Calculated properties

r2SCAN run on am-Ga2O3, Ga atom (bonded to 5 O at 1.85 to 2.02 Å) (the highest in coupling of 3 such), defect-free, quenched sample 2 (remark: such values missed their lab check; a learned potential made the glass) finished: quadrupole coupling C_Q of ⁷¹Ga = -10.1 MHz, field-gradient asymmetry η = 0.20
LAK on r2SCAN geometries run on a-InGaZnO4 model prepared by cooling at 3 K/ps, Ga atom (bonded to 4 O at 1.82 to 1.88 Å), defect-free, quenched sample 5 (remark: such values missed their lab check; a learned potential made the glass) finished: quadrupole coupling C_Q of ⁷¹Ga = 12.1 MHz
HSE06 on r2SCAN geometries run on amorphous In-Ga-Zn oxide (In:Ga:Zn = 1:2:1), Ga atom (bonded to 4 O; 3.60 Å from the defect) at interstitial H (charge -1; as H on metal; nearest metals Zn at 1.5 Å, Ga at 2.1 Å, In at 3.3 Å, Zn at 3.4 Å and Ga at 3.5 Å) (remark: such values missed their lab check; a learned potential made the glass; usually not the lowest form at this charge; includes a lasting rearrangement of the glass) finished: quadrupole coupling C_Q of ⁷¹Ga = -15.6 MHz
LAK on r2SCAN geometries run on amorphous oxide with a metal composition of In:Ga:Zn = 2:1:2, Ga atom (bonded to 4 O; 2.76 Å from the defect) at an O vacancy holding two H (charge +2; as one H on metal and a hydroxyl; the missing O was bonded to 1 In, 1 Ga and 2 Zn; nearest metals Zn at 1.8 Å, Zn at 2.0 Å, Ga at 2.2 Å, In at 2.9 Å and Zn at 3.3 Å) (remark: such values missed their lab check; a learned potential made the glass) finished: quadrupole coupling C_Q of ⁷¹Ga = -13.3 MHz
LAK on r2SCAN geometries run on amorphous In-Ga-Zn oxide (In:Ga:Zn = 3:1:2), Ga atom (bonded to 5 O; 2.43 Å from the defect) at an O vacancy holding one H (charge +1; as H on metal; the missing O was bonded to 2 In and 1 Ga; nearest metals In at 2.0 Å, In at 2.4 Å, Ga at 2.4 Å, Ga at 3.2 Å and Zn at 3.5 Å) (remark: such values missed their lab check; a learned potential made the glass) finished: quadrupole coupling C_Q of ⁷¹Ga = 19.9 MHz